Simulation summary

formula & theory & single-crystal elastic constant C33 [GPa] & single-crystal elastic constant C44 [GPa] & single-crystal elastic constant C66 [GPa] \\
\hline
monazite CePO$_4$ & B3LYP & 157 & 50.0 & 46.0 \\